Simulation summary

formula; system; theory; remark; ¹⁷O quadrupolar coupling constant C_Q [MHz]
amorphous InGaZnO4 of low density (5.24 g/cm³); "O atom (bonded to 2 In and 2 Zn; 3.57 Å from the defect) at an O vacancy (charge 0; the missing O was bonded to 1 In, 1 Ga and 1 Zn; nearest metals Zn at 1.7 Å, In at 1.7 Å, Ga at 2.8 Å, In at 3.1 Å and Ga at 3.3 Å)"; HSE06 on r²SCAN geometries; "such values missed their lab check; a learned potential made the glass"; 3.70